{"formula": "CoIr₈", "sg": "I4/mmm, No. 139", "xc": "r2SCAN meta-GGA", "a [Å]": 8.076, "lattice constant c [Å]": 3.810, "ρ [g/cm³]": 21.34, "mean nearest-neighbor separation [Å]": 2.676}
{"formula": "MoNi₃Pt₄", "sg": "I4/mmm, No. 139", "xc": "EAM (force field)", "lowest optical phonon frequency at Γ (imaginary shown as negative) [1/cm]": 77.85}